Cu3 Sn1 (Pmmn, No. 59) (D0a, cell axes b < c < a, [001] uniaxial tensile loading, transverse and shear stresses relaxed) was studied in r2SCAN (remark: this method missed its lab check), where its tensile σ_ideal (first true-stress peak) equals 7.19 GPa and its ratio of theoretical strength to Young's modulus (σth/E) equals 0.080.
Within r2SCAN, niobium(III) nitride (NbN) (Fm-3m, No. 225) (uniaxial tension along [100] superimposed on a constant hydrostatic pressure of 4 GPa, other stress components relaxed, stress and strain relative to the hydrostatic state) (remark: not checked against measurements; in r2SCAN the structure is unstable, or nearly so, even before it's strained; earlier instabilities weren't tested) is found to have a tensile σ_ideal (first true-stress peak) of 33.1 GPa and an ε_eng at peak tensile stress of 12.5 %.
Within PBEsol, palladium monosilicide (PdSi) (Pnma, No. 62) (MnP structure with b < a < c, under uniaxial tensile stress in the [001] direction) (remark: the same calculation in r2SCAN missed its lab check) is found to have a tensile σ_ideal (first true-stress peak) of 11.6 GPa.
Within HSE06 on r2SCAN geometries, BeTe (F-43m) (in tension along [100], other stresses relaxed) (remark: the same calculation in r2SCAN missed its lab check; in r2SCAN an instability sets in before the peak) is found to have an ideal tensile strength estimated at the r2SCAN peak strain of 26.8 GPa.
An ordered alloy with B on 1 of 8 Ga sites in GaAs (F-43m) (neutral Ga7BAs8 cell of symmetry F-43m, in tension along [111], other stresses relaxed) was studied in RPBE (remark: not checked against measurements; the structure may change to another form before the highest stress; the functionals may not fail in the same way; earlier instabilities weren't tested; the guest probably rearranges at a first, lower peak), where its ideal tensile strength (a later, higher peak of the true stress) equals 7.97 GPa.
titanium diboride (TiB2) (P6/mmm, No. 191) (AlB2-type crystal, [0001] tensile test, cell otherwise free to relax) was studied in r2SCAN (remark: this method missed its lab check; in r2SCAN an instability sets in before the peak), where its tensile σ_ideal (first true-stress peak) equals 63.6 GPa and its ratio of theoretical strength to Young's modulus (σth/E) equals 0.145.
An ordered alloy with Ga on 1 of 16 Ge sites in Ge (Fd-3m) (neutral Ge15Ga cell of symmetry R3m, in tension along [111], other stresses relaxed) was studied in HSE06 on r2SCAN geometries (remark: not checked against measurements; a rough estimate, from a coarse k-mesh; earlier instabilities weren't tested), where its ideal tensile strength estimated at the r2SCAN peak strain equals 15.6 GPa.
An ordered alloy with La on 1 of 16 Cu sites in Cu (Fm-3m) (neutral Cu15La cell of symmetry Im-3m, in tension along [110], other stresses relaxed) was studied in r2SCAN (remark: not checked against measurements; so low a stress is rough, and there may be a later peak; earlier instabilities weren't tested), where its tensile σ_ideal (first true-stress peak) equals 1.49 GPa, its ε_eng at peak tensile stress equals 4.4 % and its ideal tensile strength change (σ_alloy − σ_host)/σ_host equals -72.6 %.
Within r2SCAN, an ordered substitutional alloy with As occupying 1/8 of the P sites in indium monophosphide (InP) (F-43m, No. 216) (In8P7As (F-43m), uncharged cell, stretched in the [111] direction with all other strains free to relax) (remark: not checked against measurements; earlier instabilities weren't tested) is found to have a tensile σ_ideal (first true-stress peak) of 12.2 GPa, an ε_eng at peak tensile stress of 16.4 % and an ideal tensile strength change (σ_alloy − σ_host)/σ_host of -2.8 %.